Calculations on La$_2$AgAlS$_5$ (No. 36) with r²SCAN yield a VB1–VB2 splitting of 0.00 eV. With r2SCAN+rVV10, we obtain for W$_3$Te$_4$Se$_2$ (No. 156) a VB1–VB2 splitting of 0.13 eV. With r²SCAN, we obtain for Ba$_3$Sr$_4$(BO$_3$)$_3$F$_5$ (No. 186) a VB1–VB2 splitting of 0.00 eV. With r2SCAN+rVV10, we obtain for thiogallate-type CdAl$_2$Se$_4$ a VB1–VB2 splitting of 0.00 eV. With r²SCAN, we obtain for dehydrated K-natrolite (K$_2$Al$_2$Si$_3$O$_{10}$) a VB1–VB2 splitting of 0.00 eV. With r2SCAN+rVV10, we obtain for Bi4GeS7 (Cm) a VB1–VB2 splitting of 0.37 eV. Calculations on Rb$_5$AgAs$_2$ (No. 194) with r2SCAN+rVV10 yield a VB1–VB2 splitting of 0.00 eV. Calculations on Tb2Sn2O7 (Fd-3m) with r²SCAN yield a VB1–VB2 splitting of 0.00 eV. With r²SCAN, we obtain for Na$_2$Li$_2$PdO$_4$ (No. 12) a VB1–VB2 splitting of 0.04 eV. With r²SCAN, we obtain for Ti$_2$FePtSb$_2$ (No. 122) a VB1–VB2 splitting of 0.00 eV. With r2SCAN+rVV10, we obtain for CsGeBr$_2$F (No. 8) a VB1–VB2 splitting of 1.85 eV. Calculations on Na$_4$InSbO$_6$ (No. 5) with r²SCAN yield a VB1–VB2 splitting of 0.00 eV. With r²SCAN, we obtain for BaBiBS4 (P21/m) a VB1–VB2 splitting of 0.12 eV. Calculations on BaSb (No. 189) with r2SCAN+rVV10 yield a VB1–VB2 splitting of 0.00 eV. With r²SCAN, we obtain for Ru2Ge3 (P-4c2) a VB1–VB2 splitting of 0.77 eV. With r²SCAN, we obtain for K$_2$TbIO$_6$ (No. 225) a VB1–VB2 splitting of 0.00 eV.